Computed values

- Y4Si3 (space group I-43d, cubic), sulfur in an interstitial position (S(i)): r2SCAN single-atom sulfur binding energy in the host 0.67 eV, lattice volume expansion due to a single sulfur interstitial 23.2 Å3, change in total cell magnetisation on addition of one sulfur atom 0.00 Bohr magnetons
- strontium zinc oxide (SrZnO2) (space group Pnma, orthorhombic), sulfur in an interstitial position (S(i)): r2SCAN single-atom sulfur binding energy in the host -1.72 eV, lattice volume expansion due to a single sulfur interstitial 21.0 Å3, change in total cell magnetisation on addition of one sulfur atom 0.00 Bohr magnetons
- Hf3BN2 (space group Immm), interstitial S: r2SCAN (remark: with one N atom pushed out of its site, with the framework broken) single-atom sulfur binding energy in the host -2.46 eV
- Zr6ON (space group R32), interstitial S: r2SCAN single-atom sulfur binding energy in the host 2.86 eV, lattice volume expansion due to a single sulfur interstitial 13.1 Å3, change in total cell magnetisation on addition of one sulfur atom 0.00 Bohr magnetons
- Hf2AlN MAX phase, sulfur in an interstitial position (S(i)): r2SCAN single-atom sulfur binding energy in the host -0.16 eV, lattice volume expansion due to a single sulfur interstitial 14.3 Å3, change in total cell magnetisation on addition of one sulfur atom 0.00 Bohr magnetons
- MgZr3O (space group Cmcm, orthorhombic), sulfur in an interstitial position (S(i)): r2SCAN (remark: with one O atom pushed out of its site, with the framework broken) single-atom sulfur binding energy in the host 2.37 eV
- Pd13B2 (space group P-1, triclinic), sulfur in an interstitial position (S(i)): r2SCAN single-atom sulfur binding energy in the host -0.05 eV, lattice volume expansion due to a single sulfur interstitial 19.9 Å3, change in total cell magnetisation on addition of one sulfur atom 0.00 Bohr magnetons
- Pt9Zn2Sb (space group P4/mmm, tetragonal), sulfur in an interstitial position (S(i)): r2SCAN (remark: with the framework broken) single-atom sulfur binding energy in the host -2.05 eV
- Y2HfN3 (space group Immm, orthorhombic), sulfur in an interstitial position (S(i)): r2SCAN (remark: with one N atom pushed out of its site, with the framework broken) single-atom sulfur binding energy in the host -3.05 eV
- Ti5Si2Sb (space group I4/mcm, tetragonal), sulfur in an interstitial position (S(i)): r2SCAN single-atom sulfur binding energy in the host 1.27 eV, lattice volume expansion due to a single sulfur interstitial 16.7 Å3, change in total cell magnetisation on addition of one sulfur atom 0.14 Bohr magnetons
- niobium phosphide (NbP) (space group I4_1md, tetragonal), sulfur in an interstitial position (S(i)): r2SCAN single-atom sulfur binding energy in the host -3.97 eV, lattice volume expansion due to a single sulfur interstitial 19.4 Å3, change in total cell magnetisation on addition of one sulfur atom 0.00 Bohr magnetons
- tetragonal Nb4N3, sulfur in an interstitial position (S(i)): r2SCAN single-atom sulfur binding energy in the host -0.81 eV, lattice volume expansion due to a single sulfur interstitial 13.5 Å3, change in total cell magnetisation on addition of one sulfur atom 0.00 Bohr magnetons
- Ti2InN MAX phase, sulfur in an interstitial position (S(i)): r2SCAN (remark: with the framework broken) single-atom sulfur binding energy in the host -2.48 eV
- VMoC (space group P3m1, trigonal), sulfur in an interstitial position (S(i)): r2SCAN (remark: with the framework broken) single-atom sulfur binding energy in the host -0.81 eV
- YHf3N4 (space group P6_3/mmc, hexagonal), sulfur in an interstitial position (S(i)): r2SCAN (remark: with one N atom pushed out of its site, with the framework broken) single-atom sulfur binding energy in the host -4.12 eV
- Nb3SiC (space group Cmcm, orthorhombic), sulfur in an interstitial position (S(i)): r2SCAN (remark: with one C atom pushed out of its site, with the framework broken) single-atom sulfur binding energy in the host -3.18 eV